Formula; Symmetry; Case; Theory; Remark; Result
monoclinic HfO2; No. 14; complex formed by a substitutional Nb impurity at the Hf site and a substitutional In impurity at the Hf site, charge -1, spin 1/2, about C1 symmetry, nucleus: Hf with 7 O at 2.04 to 2.24 Å, 4.05 Å from the atom with the most spin; r2SCAN on HSE06 geometries; "hardly checked against measurements for such a metal; the isotropic part lacks core polarization"; "¹⁷⁷Hf isotropic hyperfine parameter a_iso 5.30 MHz; ¹⁷⁷Hf anisotropic hyperfine parameter b (A∥ = a + 2b) 0.53 MHz"
PH2(ads) on RuAl(110) with Al/Ru termination; -; -; rev-vdW-DF2; -; "minimum bond length from adsorbed-species phosphorus to surface ruthenium 2.32 Å; minimum bond length from adsorbed-species phosphorus to surface aluminum 2.85 Å; P-H bond length of the adsorbed species 1.43 Å"
amorphous InGaZnO4; -; one N2 molecule, at one cell's lowest site, centred 1.2 Å from the nearest atom of the undisturbed glass, closest contact N to O 2.57 Å; rev-vdW-DF2 on r2SCAN+rVV10 geometries; "not checked against measurements; a learned potential made the glass; bonds of the glass change"; incorporation energy relative to the isolated gas species (negative if bound) 1.33 eV
InAlP2 (P-4m2) with 3.12% of the P sites occupied by O (6.8×10²⁰ cm⁻³); -; ordered alloy, neutral dopants in a periodic supercell, undoped r2SCAN lattice parameters, without SOC; r²SCAN; not checked against measurements; "O character at the bottom of the conduction band 0.5 %; conduction band edge spin splitting (minority minus majority) 0.012 eV"
amorphous In-Ga-Zn oxide (In:Ga:Zn = 1:2:1); -; "O atom (bonded to 2 Ga and 1 Zn; 3.42 Å from the defect) at interstitial H (charge +1; as a hydroxyl; nearest metals Ga at 2.4 Å, Zn at 2.6 Å, Ga at 2.7 Å, Ga at 3.3 Å and In at 3.4 Å)"; LAK on r2SCAN geometries; "such values missed their lab check; a learned potential made the glass"; ¹⁷O quadrupole coupling C_Q (eQV_zz/h) 4.41 MHz
the reaction MoOCl4* → MoCl4* + O* on Si-terminated Mo3Si(110) precovered with 14.8 H per nm²; -; 1.35 nm² cell; r2SCAN+rVV10//rev-vdW-DF2; "the same calculation in rev-vdW-DF2 missed its lab check on clean surfaces' barriers; the layer rearranges into a higher form than its reference, and a lower one may exist; it may split as it lands; the saddle has no imaginary mode on a rigid slab; the saddle is mainly another motion than the bond's breaking"; energy barrier for the surface reaction from the adsorbed initial state 0.81 eV
Al2O3(0001) (α phase, clean surface); -; "surface Al atom (bonded to 3 O, and to Cl of the adsorbate; 0.4 Å above the adsorbate-free surface's top heavy atom; one of 2 alike) beside intact adsorbed AlMeCl2, adsorption density 0.73 nm⁻²"; PBEsol ΔSCF on r2SCAN+rVV10 geometries; "its lab check passed, but had no case like this; its calibration, in a metal, may not carry over"; Al 2p3/2 BE (vs. E_vac of the adsorbate-free surface, one-point calibration to experiment) 78.94 eV
TiB2; No. 191; Pt diffusing by the vacancy mechanism, Ti sublattice, paired with V_Ti, rich limits at the elemental references or the onset of spontaneous vacancy formation, other compounds not considered; optB86b-vdW on r2SCAN geometries; "the same calculation in r2SCAN missed its lab check; may not be converged with the cell's size; diffusion in real samples may be far faster"; "diffusion activation energy at the equilibrium vacancy concentration under Ti-rich conditions 9.86 eV; diffusion activation energy at the equilibrium vacancy concentration under B-rich conditions 6.57 eV"